AuV2S4 (110) surface (Imm2), 12.3 Å thick layer by HSE06 hybrid DFT => calculated smallest direct gap 0.813 eV
BaCuAs (P213), (001) surface, 13.2 Å film by DFT (PBEsol) => ionization energy 2.95 eV
CuAu14Ge (Amm2), neutral Ge antisite on the Au site (site 4 of 7), 32-atom simulation cell by r²SCAN+SOC => density of states within about 0.4 eV of the Fermi level 0.321 states/eV per atom
PtNbGe (P-6m2), neutral Nb vacancy, 36-atom simulation cell by MS0 => density of states within about 0.4 eV of the Fermi level 0.555 states/eV per atom
FeRu2V5 (100) surface (I4/mmm), 10.3 Å thick layer by r2SCAN meta-GGA => mean distance to the nearest neighbour 2.461 Å, distance between the film's outermost nuclei 8.373 Å, shortest distance between two atoms 2.327 Å
MgMnC2O6 (R-3), Cu substituting for Mn, 1 in 4 by r²SCAN+rVV10 (remark: doubtful: the run may have ended in a false, metastable or unconverged electronic or spin state) => substitution energy 3.40 eV
copper germanate (CuGeO3), Cu-site Li in a sheet, 1/6 substitution by r²SCAN+rVV10 => net spin moment of the cell 4 μB, largest spin moment on one atom 0.686 μB
Pd4LaCaGe2 (P-6m2) by r2SCAN meta-GGA => formation energy -0.76 eV per atom
Zn2Ca3Ge4 (010) surface (C2/m), 6.3 Å thick layer by DFT (PBEsol) => work function 3.71 eV
Fe3Ti2Sb2 (11-20) surface (R3m), 10.4 Å thick layer by DFT (PBEsol) => surface energy 2.04 J/m²
ordered AlAs0.25Sb0.75 (I-42m), neutral As vacancy, 32-atom simulation cell by r2SCAN meta-GGA (remark: doubtful) => net spin moment of the cell 0.333 μB, largest spin moment on one atom 0.053 μB
Ga2CuAsTe2, (100)-cut slab, film thickness ~10 Å, plane indexed on the ordered lattice, Bi replacing the outermost As atoms by HSE06 hybrid DFT (remark: doubtful) => electron affinity 3.86 eV
PdCo5 (110) surface (P4/mmm), 3.6 Å thick layer by WC => calculated band gap 0.00 eV
AlV3Nb2 (P63/mmc), Nb-site Ti, 1/12 substitution by r2SCAN meta-GGA => substitution energy 0.26 eV
RuNi3Sr2Ge4 (C222) by MACE-MPA-0 (machine-learned potential) (remark: doubtful: the cell and its end members may not have kept one structure) => energy of mixing from SrRu2Ge2 and SrNi2Ge2 in the I4/mmm structure 5.575 meV/atom
In6PAs3Sb2 (P-4m2), neutral As antisite on the Sb site, vs. pure elements, 24 atoms/cell by DFT (PBEsol) => formation energy -0.32 eV
CsPO2H2 (100) surface (Pnma), 12.7 Å thick layer by HSE06 hybrid DFT => distance between the film's outermost nuclei 12.86 Å, shortest distance between two atoms 1.421 Å
Pb4Sn2Te3Se3 (C2/m) by r2SCAN meta-GGA => formation energy -0.48 eV per atom
TaHfC2 (R-3m), Ta-site vanadium, 1/7 substitution by DFT (PBEsol) => density of states within about 0.4 eV of the Fermi level 0.300 states/eV per atom
AgAuF5 (C2/c), Ag-site Cd, 1/4 substitution by MS-B86bl => calculated widest gap near the Fermi level 1.101 eV, calculated gap between filled and empty levels 0.678 eV
Ga3Rh2Sr2 (C2/m) by HSEsol => density of states within about 0.4 eV of the Fermi level 0.330 states/eV per atom
tetragonal iron disilicide, Si-site Rh, 1/16 substitution by mBEEF => substitution energy 0.13 eV
BaGeAs, (11-20) film, about 9 Å thick, with Sb for the outermost As by DFT (PBEsol) => work function 3.29 eV
Bi2Y3S (P-3m1) by HSEsol => calculated band gap 0.00 eV